{"formula": "single gas-phase pair of neutral Fe and Bi atoms", "case": "ΔE = E_pair − ΣE_atom, lowest electronic state identified", "xc": "scalar-relativistic PBE0", "remark": "not checked against measurements; lacks spin-orbit coupling, which matters here", "interaction energy (1 Å apart) [eV]": 196.5, "interaction energy (1.1 Å apart) [eV]": 127.9, "interaction energy (1.2 Å apart) [eV]": 83.26, "interaction energy (1.3 Å apart) [eV]": 54.76, "interaction energy (1.4 Å apart) [eV]": 35.80, "interaction energy (1.5 Å apart) [eV]": 23.27}
{"formula": "amorphous Al2O3 with 7.2 F per nm²", "case": "reaction Al* + F* + Al(CH3)3(g) → Al(CH3)* + AlF(CH3)2(g) at a top Al atom (originally bonded to 2 O and 2 F), 1.11 nm² cell", "xc": "RPBE//r²SCAN+rVV10", "remark": "not checked against measurements; one patch of a glass that a learned potential made; the surface is metastable, as it has a lower form", "reaction energy of the ligand's uptake [eV]": -0.22}
{"formula": "the reaction CH3CNCH3* → CH3NCCH2* + H* on Cu(111)", "xc": "optB88-vdW//rev-vdW-DF2", "remark": "the same calculation in rev-vdW-DF2 missed its lab check", "activation barrier from the adsorbed reactant [eV]": 1.58}
{"formula": "gaseous Mg(SH)2⁺", "case": "doublet, cation of: bis(sulfanyl)magnesium", "xc": "ωB97X-D3(BJ)", "zero-point energy [eV]": 0.510, "lowest harmonic wavenumber [cm-1]": 148, "highest harmonic wavenumber [cm-1]": 2730}